Calculated properties

Sr2C3 in Fdd2, electrons by r2SCAN+SOC (remark: The undoped crystal's own electrons and holes change the coefficient by 10 μV/K or more up to 10¹⁸ per cm³ at 900 K, and the second set's often at heavier doping and lower temperature too. Those values hang on the gap, and on giving electrons and holes the same relaxation time. r2SCAN usually makes a gap too narrow. HSE06 gives these bands a gap of 1.70 eV) → Seebeck coefficient S at room temperature and doping concentration 1e+18 cm⁻³ -644 μV/K, Seebeck coefficient S at room temperature and doping concentration 1e+19 cm⁻³ -446 μV/K, Seebeck coefficient S at room temperature and doping concentration 1e+20 cm⁻³ -253 μV/K, Seebeck coefficient S at room temperature and doping concentration 1e+21 cm⁻³ -82 μV/K
Ba₂GaSbO in P2₁/m, no. 11 by r2SCAN and r2SCAN+rVV10 → εs 18.2